Simulation summary

[RPBE//r2SCAN+rVV10] otherwise H-terminated Si(110), reaction Cl* + H* → HCl(g) (recombinative desorption) at two top atoms that surface each other across a trough (Ge-Cl and Ge-H), 1.25 nm² cell (remark: not checked against measurements): reaction energy with products at infinite separation = 1.85 eV
[DFT (r2SCAN)] am-InGaZnO4, O atom (bonded to 3 Ga; 2.81 Å from the defect) at interstitial H (charge -1; as a hydroxyl; nearest metals Zn at 2.4 Å, Ga at 2.5 Å, Ga at 2.5 Å, In at 2.7 Å and Zn at 3.2 Å) (remark: such values missed their lab check; a learned potential made the glass; metals trap two of the electrons, and in HSE06 such forms are almost never as stable as charge +1; includes a lasting rearrangement of the glass): ¹⁷O quadrupolar coupling constant C_Q = 4.70 MHz, electric field gradient asymmetry parameter = 0.41
[DFT-PBEsol] O-deficient, Gd-doped monoclinic Hf0.5Zr0.5O2 (P21/c), 6.25% of cation sites holding Gd and 1.56% of O sites empty for charge neutrality, clamped to the polar phase's (001) plane at +2% biaxial strain, in its own lowest orientation, one quasi-random Hf15Zr15Gd2O63 cell (remark: not checked against measurements): average clamped static dielectric constant = 19.1, static out-of-plane κ at fixed strain, long and twofold axes in the film plane = 21.5, average ion-clamped dielectric constant ε∞ = 5.03, minimum principal static dielectric constant (clamped, constant strain) = 16.5, ε2^S (static, ε1^S ≤ ε2^S ≤ ε3^S, principal values) = 19.3, largest eigenvalue of the static dielectric tensor at fixed strain = 21.5
[PBEsol on r2SCAN geometries] cubic Ta in Im-3m, cubic, iridium on the tantalum sublattice at the γus configuration for (110) slip by 1/2[1-11] (remark: not checked against measurements): E_seg at the site nearest the fault plane, negative for binding = 0.278 eV, E_seg at the most stable site near the fault, negative for binding = 0.021 eV
[LAK on r2SCAN geometries] amorphous In-Ga-Zn oxide (In:Ga:Zn = 4:1:1), O atom (bonded to 2 In and 1 Ga at 1.89 to 2.12 Å), defect-free, quenched sample 2 (remark: such values missed their lab check; a learned potential made the glass): ¹⁷O quadrupolar coupling constant C_Q = 4.92 MHz
[r2SCAN+rVV10] silicon (111) surface, initially bare with a (2×2) adatom and rest-atom structure, with 5.2 × 10¹⁴ H atoms/cm² adsorbed, reaction 1/2 H2(g) → H(surface), 1.53 nm² cell (remark: this method missed its lab check on metals; a rebuilt layer, which a real surface needn't reach): mean energy change of the reaction on going from zero to this coverage = -0.95 eV, average reaction energy from 3.9 per nm² to this coverage = -1.11 eV
[DFT (r2SCAN)] Mo self-diffusion in bulk Mo (remark: this method missed its lab check): activation energy for diffusion (including any defect formation energy) = 4.42 eV
[r2SCAN-D4//ωB97X-D3(BJ)] gas-phase dissociative electron attachment e⁻ + Ga(C5Me5) → Ga + C5Me5⁻ (remark: not checked against measurements): thermochemical onset at 0 K = 2.12 eV
[r2SCAN+rVV10] methylated amorphous SiO2 with 2.8 Si-CH3/nm² and 1.4 OH/nm² (model of SiOCH), reaction O-H* + Ge2H6 → O-GeH2(GeH3)* + H2, 1.45 nm² cell (remark: one patch of a glass that a learned potential made; the slab may have a lower form): newly formed Ge-O bond length in the product = 1.79 Å
[rev-vdW-DF2//r2SCAN+rVV10] ZrF4 (β polymorph), (-111) surface, reaction Zr(acac)3* + F* + Sn(acac)2(g) → Zr(acac)4* + SnF(acac)(g) at a top Zr atom (originally bonded to 6 F), 1.80 nm² cell (remark: not checked against measurements; a state may be metastable): reaction energy of the ligand uptake step = 0.37 eV
[optB88-vdW//rev-vdW-DF2] reaction Ti(CH3CH(CH2)CH3)CpCl2* + H* → TiCpCl2* + CH3CH(CH3)CH3* on Al-terminated Al3Ti(110) (remark: this method puts whole depositions too far uphill): reaction energy for separately adsorbed reactants and products = -1.38 eV
[DFT (r2SCAN)] InAs, substitutional aluminum on the indium site (Al_{In}), neutral: Al displacement from the ideal lattice site = 0.00 Å
[transition-state theory on PBEsol] a single Ir adatom at an A step (with a square microfacet) of Ru(0001) (remark: the same calculation in r2SCAN+rVV10 missed its lab check on barriers): step-down hop rate per path at 25 °C = 8.4e-05 s⁻¹, step-down hop rate per path at 100 °C = 0.17 s⁻¹, step-down hop rate per path at 250 °C = 1000 s⁻¹, step-down hop rate per path at 400 °C = 130000 s⁻¹
[CCSD(T)//PBE0-D3(BJ)] gas-phase reaction SiH3N(CH3)2 → HN(CH3)2 + SiH2 (remark: not checked against measurements): reaction enthalpy at 298 K = 271.5 kJ mol⁻¹
[RPBE at r2SCAN's lattice] α-Al2O3 in R-3c, C on O's site next to C on O's site, charge -2, C1 symmetry, local vibrational mode: the 2nd highest of 2 found about its light atoms, shared by the defect's C and C (remark: its lab check passed, but had no case like this): vibrational frequency in the harmonic approximation = 964 1/cm
[hybrid DFT (HSE06)] tetragonal (P42/nmc) HfO2 with La on 6.25% of the cation sites and compensating vacancies on 1.56% of the O sites, stress-free, one quasi-random Hf30La2O63 cell (remark: the same calculation in r2SCAN+rVV10 missed its lab check; the tetragonal cell is distorted, and is tetragonal only on average): average clamped static dielectric constant = 34.4, minimum principal static dielectric constant (clamped, constant strain) = 25.2, ε2^S (static, ε1^S ≤ ε2^S ≤ ε3^S, principal values) = 30.1, largest eigenvalue of the static dielectric tensor at fixed strain = 47.8
[scalar-relativistic r2SCAN] titanium–gold neutral-atom pair in isolation, lowest electronic state found, the interaction energy over the bare nuclei's repulsion (remark: not checked against measurements; r2SCAN's free Ti atom has a configuration that isn't the lowest in CCSD(T)): screening function Φ(R = 1 Å) = 0.00620, screening function Φ(R = 1.1 Å) = 0.00427, screening function Φ(R = 1.2 Å) = 0.00293, screening function Φ(R = 1.3 Å) = 0.00201, screening function Φ(R = 1.4 Å) = 0.00135, screening function Φ(R = 1.5 Å) = 0.000888
[RPBE//r2SCAN+rVV10] clean rutile TiO2(110) surface after O → 2 Br exchange at 2.6 O sites per nm², 1.15 nm² cell (remark: a rebuilt layer, which a real surface needn't reach; sensitive to the slab's thickness): modification-induced vacuum level shift, measured against the potential deep inside the slab = 0.78 eV
[DFT-PBEsol] layered hexagonal phase of AlN with a boron cation fraction of 16.7%, constrained to stay flat, clamped to the wurtzite phase's (0001) plane at +3% biaxial strain, one quasi-random Al40B8N48 cell (remark: not checked against measurements): energy relative to the wurtzite film = 237.2 meV per formula unit
[rev-vdW-DF2] atomic Cl adsorbed on Si-terminated tetragonal MoSi2(112) precovered with 4.0 N(CH3)2 per nm², 1.24 nm² cell: net Bader charge of the adsorbate = -0.74 e, adsorption-induced work function change = 0.22 eV, highest harmonic vibrational frequency of the adsorbate = 270 1/cm
[DFT (r2SCAN)] HfZrO4 in Pc, Ar migration by the interstitial mechanism, an ordered alloy, path: the lowest for long-range travel along one line, charge 0 (remark: depends on the cell's size; a rival form or path lies close; it may have changed its form; not checked against measurements): migration barrier Em (ε_biaxial = +2%, (001) plane) = 1.768 eV
[a collision-limit estimate on PBE0-D3(BJ)] gas-phase reaction MgCl(SH) → MgCl + SH (remark: not checked against measurements): common logarithm of an upper bound on the high-pressure-limit rate constant in s⁻¹ at 200 °C = -20.2, common logarithm of an upper bound on the high-pressure-limit rate constant in s⁻¹ at 300 °C = -13.8, common logarithm of an upper bound on the high-pressure-limit rate constant in s⁻¹ at 400 °C = -9.3
[LAK + Boltzmann transport with a constant mean free path] ZrCo3B2 in R-3m, r2SCAN structure (remark: the same calculation in r2SCAN missed its lab check; so anisotropic that a polycrystal's value can lie far from the mean): 295 K ordinary Hall coeff. (low field, B along a, − for electrons, + for holes) = 3.81 ×10⁻¹⁰ m³/C, RH (ordinary, B → 0, B ∥ c, T = 295 K, negative if electron-like) = -3.38 ×10⁻¹⁰ m³/C, direction-averaged ordinary low-field Hall coefficient RH at 295 K (negative for electrons) = 1.42 ×10⁻¹⁰ m³/C
[DFT (r2SCAN)] c-In2O3, nitrogen–vacancy defect pair (N_{O}–V_{O}), in the lowest form on its migration path (remark: a rival form or path lies close; not checked against measurements): P_min (q = +1, EF at VBM), lowest principal value of the elastic dipole tensor Pij (P > 0 for expansion) = 2.7 eV, intermediate principal component of the defect elastic dipole in charge state +1, Fermi energy at the valence-band maximum, positive for a defect that expands the host = 4.4 eV, largest elastic dipole eigenvalue at charge +1, Fermi energy at the valence-band maximum (positive if the lattice expands) = 6.6 eV
[r2SCAN + spin-orbit coupling + Boltzmann transport with a constant relaxation time] α-TiAu, r2SCAN structure (remark: the same calculation in r2SCAN missed its lab check on Hall coefficients for a constant mean free path; so anisotropic that a polycrystal's value can lie far from the mean): 295 K ordinary Hall coeff. (low field, B along a, − for electrons, + for holes) = 0.355 ×10⁻¹⁰ m³/C, RH (ordinary, B → 0, B ∥ c, T = 295 K, negative if electron-like) = 1.56 ×10⁻¹⁰ m³/C, direction-averaged ordinary low-field Hall coefficient RH at 295 K (negative for electrons) = 0.757 ×10⁻¹⁰ m³/C
[r2SCAN+rVV10] one Cu atom on a freestanding ML h-BN membrane with a tetra-vacancy (B site and its three nearest-neighbour sites empty), where it lands, in a periodic sheet of 68 atoms: E_HOMO − E_vac (atom side) = -2.84 eV, bottom empty electronic level, measured from the vacuum level on the side where the atom sits = -2.30 eV
[hybrid DFT (HSE06)] 4H-SiC in P63mc, F on C's site next to a vacancy of Si, on the hexagonal site of C and the quasi-cubic site of Si, net spin 0 μB at charge -1 and 1 μB at charge -2, in a metastable form at charge -2: ε(-1/-2) − Ev = 2.76 eV, Ec − ε(-1/-2) = 0.38 eV
[r2SCAN + Kubo-Greenwood on PBEsol geometries] hexagonal Ti3Al in P6_3/mmc, hexagonal, random substitution of titanium by aluminum, 6.2 per 100 lattice sites, or 8% of the Ti sites, atoms at rest, averaged over directions (remark: not checked against measurements; unreliable and perhaps mostly an artifact, as the method gives even the perfect crystal a sizable resistivity; the host has few or slow carriers, so it may be off severalfold): residual resistivity ρ0 = 195 μΩ·cm, residual resistivity per unit defect concentration = 31 μΩ cm per % of sites
[PBE0-D3(BJ)] the gas-phase reaction CaH2 → CaH + H: length of the Ca-H bond to the dissociating ligand before dissociation = 2.018 Å, total Wiberg-Mayer bond order to the leaving ligand = 0.49, relaxed force constant of the dissociating bond = 93 N/m, sum of Bader atomic charges over the leaving ligand in the reactant = -0.77 e, De to unrelaxed fragments = 243 kJ mol⁻¹
[LAK] Pt(111)/a-ZrO2/Pt(111) stack, interface 2 (remark: one small model of the interface; run without spin; the same calculation in HSE06 failed its lab check on electron barriers): EF − E_VBM of the oxide = 1.50 eV
[HSE06 at r2SCAN's lattice] GaN, fluorine at an interstitial site (F_{i}), charge -1, C3v symmetry, local vibrational mode: the 2nd highest of 4 found about its light atoms, mostly of atoms other than the defect's F, 2-fold degenerate (remark: further local modes may be missing): vibrational frequency in the harmonic approximation = 797 1/cm
[ωB97M-V/C-PCM//B3LYP-D4 with no outer waters and a literature proton hydration energy] the aqueous equilibrium [Zr(OH)(H2O)6]³⁺ + H2O ⇌ [Zr(OH)2(H2O)6]²⁺ + H⁺ (remark: the same calculation in ωB97M-V/SMD missed its lab check): pKa (25 °C) = -12.3